DFT results

- α-cristobalite SiO2(101) with a single-silanol surface concentration of 4.9 × 10¹⁴ cm⁻², reaction Mg-O-H* + Ti(OMe)4 → Mg-O-Ti(OMe)3* + MeOH (next cycle's ligand exchange; following O-H* + MgCp2 → O-Mg(C5H5)* + CpH and then O-Mg(C5H5)* + H2O → O-Mg(OH)* + CpH; the grafted Mg is bonded to two O and one OH of the surface), slab area 1.63 nm² per cell: r2SCAN+rVV10 (remark: the starting surface has a lower form) H-O distance at the transition state (a bond that the reaction forms) 1.22 Å, Ti-O distance at the transition state (a bond that the reaction forms) 1.92 Å, O-H distance at the transition state (a bond that the reaction breaks) 1.21 Å, Ti-O distance at the transition state (a bond that the reaction breaks) 2.05 Å, lower bound on the transition state's imaginary frequency 1008 cm-1
- β-Si3N4(0001) terminated with 6.0 NH2 and 6.0 NH groups per nm², reaction N-H* + Cu(acac)2 → N-Cu(acac)* + Hacac (first ligand exchange), periodic surface cell, 1.50 nm²: r2SCAN+rVV10 (remark: the saddle covers only a later part of the step) H-O distance at the transition state (a bond that the reaction forms) 0.99 Å, Cu-N distance at the transition state (a bond that the reaction forms) 1.96 Å, N-H distance at the transition state (a bond that the reaction breaks) 2.14 Å, Cu-O distance at the transition state (a bond that the reaction breaks, shorter of two) 2.68 Å, Cu-O distance at the transition state (a bond that the reaction breaks, longer of two) 3.86 Å, lower bound on the transition state's imaginary frequency 39 cm-1